Calculated properties

PBE+D3(BJ) gives trigonal ordered Zr₀.₅Ti₀.₅SeS [P3m1] ((0001) in-plane biaxial strain of -0.5%) a calculated band gap of 0.00 eV. r2SCAN+rVV10 predicts that InGaSe2 [P-3m1] (+2.4% biaxial strain in the (0001) plane) has a volume of 27.9 Å³/atom.